compound; symmetry; method; calculated E_gap [eV]
orthorhombic Y2CuN; Cmcm; r²SCAN; 0.0
orthorhombic YZn2In; Pmma; r²SCAN; 0.0
triclinic Na3Si3N5; P-1; HSE; 4.3
tetragonal Cs2MnI5; P4/mmm; HSE; 0.0